Co_Se (site 1 of 3) in HfSe₃ (hafnium triselenide) (P2₁/m) (1 in 24) was studied in hybrid DFT (HSE06), where its theoretical energy of the lowest unoccupied state relative to the highest occupied state equals 0.000 eV, its total magnetization of the cell equals 3 Bohr magnetons and its maximum spin magnetic moment on a single atom equals 1.947 Bohr magnetons.
Within AM05, Mg2Si (Fm-3m) is found to have a theoretical energy of the lowest unoccupied state relative to the highest occupied state of 0.111 eV.
Within hybrid DFT (HSE06), Pdᵢ× in LuPdAs (P31m) (27-atom cell) is found to have a theoretical energy of the lowest unoccupied state relative to the highest occupied state of 0.000 eV.
Within r2SCAN+D3(BJ), As_Se (site 2 of 3) in ordered Hf₀.₅Zr₀.₅S₀.₅Se₁.₅ (P2/m) (1 in 12) is found to have a theoretical energy of the lowest unoccupied state relative to the highest occupied state of 0.000 eV.
ordered Hg₀.₅Zn₀.₅Se₀.₂₅Te₀.₇₅ (R3m) was studied in DFT-PBEsol, where its theoretical energy of the lowest unoccupied state relative to the highest occupied state equals 0.000 eV.
V_Ge× (site 2 of 3) in ordered Si₀.₅Ge₀.₅ (P6̄m2) (36-atom cell) was studied in optB88-vdW (remark: doubtful: the moment doesn't fit the electron count, so bands are partly filled on this k-mesh), where its theoretical energy of the lowest unoccupied state relative to the highest occupied state equals 0.000 eV.
Within AM05, a neutral Pb-on-S antisite (site 1 of 2) in Pb8S4SeTe3 (P-1) (32-atom cell) is found to have a theoretical energy of the lowest unoccupied state relative to the highest occupied state of 0.000 eV.
Ni_V× in NiV₂F₁₂ (P1̄) (45-atom cell) was studied in DD-r2SCANH, where its theoretical energy of the lowest unoccupied state relative to the highest occupied state equals 1.855 eV, its total magnetization of the cell equals 7 Bohr magnetons and its maximum spin magnetic moment on a single atom equals 2.426 Bohr magnetons.
Within DFT-PBEsol, Bi_In in α-copper indium selenide (1 in 8) is found to have a theoretical energy of the lowest unoccupied state relative to the highest occupied state of 0.000 eV.
Within hybrid DFT (HSE06), As_Se in Zn₂OSe (I4̄2d) (1 in 8) is found to have a theoretical energy of the lowest unoccupied state relative to the highest occupied state of 0.708 eV, a total magnetization of the cell of 1 Bohr magnetons and a maximum spin magnetic moment on a single atom of 0.291 Bohr magnetons.
CuAu-ordered GaAs₀.₅Sb₀.₅ (P4̄m2) was studied in DFT-PBEsol, where its theoretical energy of the lowest unoccupied state relative to the highest occupied state equals 0.000 eV.
Zn_In in TaRu₂In (P4/mmm) (1 in 8) was studied in r2SCAN+rVV10, where its theoretical energy of the lowest unoccupied state relative to the highest occupied state equals 0.000 eV.
V_S× (site 8 of 8) in ordered Hf₀.₅Zr₀.₂₅Ti₀.₂₅S₂ (P3m1) (36-atom cell) was studied in rVV10, where its theoretical energy of the lowest unoccupied state relative to the highest occupied state equals 0.000 eV.
A neutral Mn-on-Al antisite in Al2MnWO8 (Cmmm) (48-atom cell) was studied in hybrid DFT (HSE06), where its theoretical energy of the lowest unoccupied state relative to the highest occupied state equals 1.171 eV, its total magnetization of the cell equals 16 Bohr magnetons and its maximum spin magnetic moment on a single atom equals 3.666 Bohr magnetons.
SnPt₃Se₈ (P2/m) was studied in r2SCAN+rVV10, where its theoretical energy of the lowest unoccupied state relative to the highest occupied state equals 0.153 eV.
Within r2SCAN+rVV10, TiVRhGa (F4̄3m) is found to have a theoretical energy of the lowest unoccupied state relative to the highest occupied state of 0.136 eV.